Calculated properties

titanium(IV) oxide(B), (001) surface, 6.3 Å thin film | PBEsol | calculated energy band gap: 2.52 eV; vs expt.: TiO2 (TiO2 (B), C2/m): band gap = 3.0 eV (n-type)